Computed values

With r²SCAN+rVV10, we obtain for B2H6 on a-Si3N4 with 4.3 NH2 and 4.3 NH per nm² (0.86 intact molecules per nm²) (remark: one small patch, and a learned potential made the glass; the surface is metastable, as it has a lower form; at best metastable, as a reacted form is lower in r2SCAN+rVV10) a closest nonbonded contact between adsorbate H and surface N of 2.44 Å and a largest change in B-H bond length on adsorption of 0.022 Å.